Calculated properties

Formula & Symmetry & Theory & Result \\
\hline
Cs2KInSb2 & Ibam & r²SCAN+rVV10 & mean Bader atomic volume of cesium 44.3 Å3; mean Bader atomic volume of potassium 22.6 Å3; mean Bader atomic volume of indium 25.9 Å3; mean Bader atomic volume of antimony 55.8 Å3 \\
K3LaY2Te6 & C2/m & r²SCAN+rVV10 & mean Bader atomic volume of potassium 22.4 Å3; mean Bader atomic volume of lanthanum 23.5 Å3; mean Bader atomic volume of yttrium 16.7 Å3; mean Bader atomic volume of tellurium 51.5 Å3 \\
Rb2CdU3S8 & R3m & r²SCAN+rVV10 & mean Bader atomic volume of rubidium 29.3 Å3; mean Bader atomic volume of cadmium 18.0 Å3; mean Bader atomic volume of uranium 19.6 Å3; mean Bader atomic volume of sulfur 33.2 Å3 \\
HfGa2Al & I4/mmm & r2SCAN & mean Bader atomic volume of hafnium 15.8 Å3; mean Bader atomic volume of gallium 18.1 Å3; mean Bader atomic volume of aluminum 14.8 Å3 \\
La8Co3Ru & Cm & r2SCAN & mean Bader atomic volume of lanthanum 35.6 Å3; mean Bader atomic volume of cobalt 26.3 Å3; mean Bader atomic volume of ruthenium 31.8 Å3 \\
Pb3SeS2 & C2/c & r²SCAN+rVV10 & mean Bader atomic volume of lead 24.8 Å3; mean Bader atomic volume of selenium 31.4 Å3; mean Bader atomic volume of sulfur 28.5 Å3 \\
Ca4MgAg3 & P4/mmm & r2SCAN & mean Bader atomic volume of calcium 15.9 Å3; mean Bader atomic volume of magnesium 32.1 Å3; mean Bader atomic volume of silver 38.4 Å3 \\
Ca2Ni2Zn & Immm & r2SCAN & mean Bader atomic volume of calcium 14.5 Å3; mean Bader atomic volume of nickel 22.0 Å3; mean Bader atomic volume of zinc 21.5 Å3 \\
Ta2NiSe4S2 & C2/m & r²SCAN+rVV10 & mean Bader atomic volume of nickel 12.6 Å3; mean Bader atomic volume of tantalum 12.7 Å3; mean Bader atomic volume of selenium 25.6 Å3; mean Bader atomic volume of sulfur 22.9 Å3 \\
MgAgGa & Pmma & r2SCAN & mean Bader atomic volume of magnesium 6.6 Å3; mean Bader atomic volume of silver 25.0 Å3; mean Bader atomic volume of gallium 22.7 Å3 \\
C6H8NNaO5 & Ima2 & r²SCAN+rVV10 & mean Bader atomic volume of sodium 8.2 Å3; mean Bader atomic volume of carbon 10.1 Å3; mean Bader atomic volume of oxygen 17.6 Å3; mean Bader atomic volume of nitrogen 7.1 Å3; mean Bader atomic volume of hydrogen 4.5 Å3 \\
LaCoAs2 & P4/nmm & r2SCAN & mean Bader atomic volume of lanthanum 21.6 Å3; mean Bader atomic volume of cobalt 12.6 Å3; mean Bader atomic volume of arsenic 23.4 Å3 \\
bismuth monosulfide (BiS) & Pnma & r²SCAN+rVV10 & mean Bader atomic volume of bismuth 27.4 Å3; mean Bader atomic volume of sulfur 27.6 Å3 \\
PrCo2As2 & I4/mmm & r2SCAN & mean Bader atomic volume of praseodymium 19.7 Å3; mean Bader atomic volume of cobalt 12.6 Å3; mean Bader atomic volume of arsenic 19.5 Å3 \\
Sc2TiAl9 & P4/mmm & r2SCAN & mean Bader atomic volume of scandium 11.4 Å3; mean Bader atomic volume of titanium 12.3 Å3; mean Bader atomic volume of aluminum 18.1 Å3 \\
AgCuIn2Se4 & I-4 & r²SCAN+rVV10 & mean Bader atomic volume of silver 23.4 Å3; mean Bader atomic volume of copper 15.6 Å3; mean Bader atomic volume of indium 21.2 Å3; mean Bader atomic volume of selenium 31.3 Å3 \\